DFT results

At the vdW-DF-C09 level, La2 O6 Ru1 Sc1 [P4/mmm, no. 123] (remark: doubtful) shows a maximum site-projected spin moment of 0.000 μB.

At the PBE+U level, Cr4 F13 Rb1 [I-4, no. 82] shows a maximum site-projected spin moment of 2.920 μB.

According to r²SCAN, Eu1 H2 [Fm-3m, no. 225] has a maximum site-projected spin moment of 6.437 μB.

At the PBE+U level, Co2 K2 O7 Sb2 [C2/m, no. 12] shows a maximum site-projected spin moment of 2.940 μB.

According to GGA-PBE, LaYCr2O6 [R3] (at 5 GPa) has a maximum site-projected spin moment of 2.500 μB.

According to rSCAN, Bi2 Fe1 O6 Ti1 [Amm2, no. 38] has a maximum site-projected spin moment of 3.501 μB.

According to r²SCAN, Mn3 Na1 Ni1 O8 [Cm, no. 8] has a maximum site-projected spin moment of 3.000 μB.

At the HSEsol level, Mn1 Te1 [P6$_3$/mmc, no. 194] shows a maximum site-projected spin moment of 4.292 μB. In the lab, Mn1 Te1 (P63/mmc) shows an ordered moment of 5 μB (NiAs type, for Mn).

At the mBJ level, CdMnSe2 [Pm] (+2% biaxial strain in the (100) plane) shows a maximum site-projected spin moment of 4.265 μB.

At the HSE06 level, CrMnO4 [Cmmm] (-2.25% uniaxial strain along [100]) shows a maximum site-projected spin moment of 2.493 μB.

At the r²SCAN level, Co1 K4 O3 [Cc, no. 9] shows a maximum site-projected spin moment of 2.490 μB.

At the LDA level, S4 Sn1 V1 [P3m1, no. 156] ((0001) biaxial strain, ε = -1.5%) shows a maximum site-projected spin moment of 1.237 μB.

At the GGA-PBE level, Li2 Nb1 Ni3 O8 [P6$_3$mc, no. 186] shows a maximum site-projected spin moment of 0.733 μB.

At the PBE+U level, CaGd2OS3 [Pnma] shows a maximum site-projected spin moment of 6.860 μB.

According to r²SCAN, Sn2FeTaO6 [Fm-3m] (remark: not the ground state) has a maximum site-projected spin moment of 4.144 μB.

According to r²SCAN, Cr1 O4 Ta1 [I4$_1$md, no. 109] ((110) biaxial strain, ε = +2.4%) has a maximum site-projected spin moment of 2.860 μB.

According to WC, Mo1 Nb1 S8 V2 [Pmmm, no. 47] (remark: doubtful) has a maximum site-projected spin moment of 0.295 μB.

According to GGA-PBEsol, Li8CoO6 [P63cm] (+2% uniaxial strain along [0001]) has a maximum site-projected spin moment of 2.992 μB.

At the GGA-PBE level, Au1 C2 Fe4 P1 [I4/mcm, no. 140] shows a maximum site-projected spin moment of 2.170 μB.

According to vdW-DF, LiV2O4 [P2/m] has a maximum site-projected spin moment of 1.550 μB and a relative energy E$_{rel}$ (reference: P21/m structure) of 4.85 meV/atom.

According to rev-vdW-DF2, AuFeOS [R3m] (-1.2% biaxial strain in the (0001) plane) has a maximum site-projected spin moment of 1.669 μB, an E$_{strained}$ − E$_{unstrained}$ of 3.098 meV/atom and an average in-plane stress (tensile positive) of -2.740 GPa.

At the r²SCAN level, a sheet of FeAu2SiS4 shows a maximum site-projected spin moment of 3.288 μB.

According to PBE+U, Eu1 Gd1 Mg1 P2 [Cmc2$_1$, no. 36] has a maximum site-projected spin moment of 7.040 μB.

According to LDA, NaCrSe2 [R-3m] (-0.75% uniaxial strain along [1-100]) has a maximum site-projected spin moment of 3.308 μB. Experimentally, unstrained NaCrSe2 (R-3m) has an ordered moment of 2.3 μB (for Cr, neutron diffraction).